{"formula": "PtNiTl4Br8", "sg": "I4/mmm", "xc": "PBE0", "remark": "doubtful: it includes the strain energy of another functional's geometry", "ΔE_mix vs. P4/mmm Tl2PtBr4 and P4/mmm Tl2NiBr4 [meV per atom]": -0.889}
{"formula": "VZrS2Se2", "sg": "P2/m", "case": "ultrathin sheet, 2 layers", "xc": "r2SCAN+D3(BJ)", "magnetic moment [μ_B/atom]": 0.18}
{"formula": "ZnGa2GeO6", "sg": "P-3m1", "case": "neutral O vacancy (next to 3 Ga), 40-atom cell", "xc": "HSE06", "theoretical largest spacing between adjacent energy levels near the Fermi level [eV]": 1.035, "theoretical energy gap between occupied and unoccupied states [eV]": 1.035}
{"formula": "Cu2MoTi5", "sg": "I4/mmm", "case": "(1 0 0) facet, 8.9 Å film", "xc": "EAM (force field)", "surface energy per unit area [J m-2]": 1.56}
{"formula": "Ti2Si", "sg": "P63/mmc", "xc": "PET-MAD-S 1.6+D3(BJ) (machine-learned potential)", "mean atomic volume [Å³ per atom]": 14.7}
{"formula": "Pd2CoGeSb7", "sg": "P1", "xc": "r2SCAN", "average distance between each Ge atom and its closest neighbour [Å]": 2.381}
{"formula": "BiCu2La3O8", "sg": "P4mm", "xc": "PBEsol+DMFT", "largest lasting magnetic moment of any d shell in the paramagnetic regime [Bohr magnetons]": 0.369, "largest instantaneous d-electron local moment [Bohr magnetons]": 0.911}
{"formula": "Cu2BaO2", "sg": "I41/amd", "case": "Ni on the Cu site (Ni(Cu)), 1 in 12", "xc": "PBEsol", "remark": "doubtful: it relaxed to a cell whose proportions differ from the given one's by over 8%", "substitution energy E_sub [eV]": 0.65}
{"formula": "SrPtIn4", "sg": "P21/m", "case": "neutral O interstitial, 24-atom cell", "xc": "HSE06", "N(E) within ~0.4 eV of EF [states/eV per atom]": 0.297}
{"formula": "LaAu2ZnAl", "sg": "I-4m2", "case": "(100) surface, 4.2 Å film", "xc": "PBEsol", "surface energy per unit area [J m-2]": 1.27}
{"formula": "ZrCaP", "sg": "P4/nmm", "case": "(1 0 0) facet, 18.5 Å film", "xc": "PBEsol", "E_vac − EF [eV]": 3.42}
{"formula": "Cu2CdSiS2Se2", "sg": "C2", "case": "Bi substituting for Cd, 1 in 4", "xc": "LDA", "remark": "doubtful: it includes the strain energy of another functional's geometry", "substitution energy E_sub [eV]": 2.04}
{"formula": "ordered NaBr0.25I0.75", "sg": "Pm-3m", "case": "Te on the I site (Te(I)), 1 in 12", "xc": "BLYP", "total magnetic moment per cell [Bohr magnetons]": 0.997, "largest single-site spin moment (m_max) [Bohr magnetons]": 0.392}
{"formula": "La2O3-type uranium sesquinitride", "case": "(0001) facet, 17.0 Å film", "xc": "MS1", "magnetic moment [μ_B/atom]": 0.60}
{"formula": "CaCs2ClI3", "sg": "Immm", "case": "(0 1 0) facet, 6.0 Å film", "xc": "PBEsol", "electron affinity (EA) [eV]": 1.62}
{"formula": "Pt4S3Se5", "sg": "Cm", "case": "sheet, 1 layer", "xc": "rVV10", "cleaving energy [J m-2]": 0.51}